According to mBEEF, CaI2 (space group P-62m) has a volume per atom of 36.3 A^3/atom.

At the WC level, strontium stannate (SrSnO₃) (space group R-3) (remark: doubtful: it includes the strain energy of another functional's geometry) shows a heat of formation of -2.39 eV atom⁻¹.

At the r2SCAN level, SrBa₃C₈ (space group C2) shows an ε(0) of 9.7.

Measurements on unstrained BeSe (F-43m) find a band gap of 4.0 eV. At the HSE06 level, zinc-blende beryllium selenide ((001)-plane biaxial strain: -0.5%) shows a calculated band gap of 3.47 eV.

According to PBEsol, Al₃BAs₃Sb (space group P3m1) has a single-crystal elastic constant C44 of 30.98 GPa, a VRH Poisson's ratio of 0.297, a Vickers hardness HV from an empirical formula of 4.979 GPa, an aggregate compressional wave velocity VP of 5.244 km s⁻¹, a shear sound speed (polycrystalline) of 2.818 km s⁻¹ and a θD^el of 334.8 K.

According to MACE-MPA-0 (machine-learned potential), Zn₆ZrLa (space group P-6m2) has a heat of formation of -0.23 eV atom⁻¹.

According to r2SCAN, In₂Pd₃ (space group I4/mmm) has a near-Fermi-level density of states (DOS, window half-width ≈ 0.2 eV) of 0.327 states/eV per atom.

At the PBEsol level, KPH₂ (space group Imm2) shows an ε(0) of 6.4.

According to HSE06, Al₂PtHf₆ (space group P-62m) has a volume per atom of 20.3 A^3/atom.

According to HSE06, Si₂MoWO₁₀ (space group P-1) has a heat of formation of -2.29 eV atom⁻¹.

According to PBEsol+SOC, Co₃Mo (space group Pm-3m) has a near-Fermi-level density of states (DOS, window half-width ≈ 0.4 eV) of 0.988 states/eV per atom, a maximum local spin moment of 0.230 μ_B and a maximum on-site orbital magnetic moment (absolute value) of 0.008 μ_B.

At the r2SCAN level, Sc2AlN3 (space group C2/m) (remark: without LO-TO splitting) shows a maximum zone-center phonon frequency (no LO-TO splitting) of 765 cm-1.

At the LDA level, BiCu₂CsCl₆ (space group R-3) (-3% axial strain along [0001] at fixed cross-section) shows a calculated band gap of 1.99 eV.

According to PBEsol, InZnPS (space group R3m) (with the lattice vectors of ZnGaPS) has a calculated band gap of 0.85 eV.

According to r²SCAN+SOC, GaFe (space group P6/mmm) has a net spin moment of 1.00 μ_B/atom.

According to SCAN, CsCl-type ruthenium monosilicide (space group Pm-3m) (+3.38% shear, axes [110] and [001]) has a near-Fermi-level density of states (DOS, window half-width ≈ 0.2 eV) of 0.094 states/eV per atom, an E_strained − E_unstrained of 5.220 meV per atom and a τ of 3.723 GPa.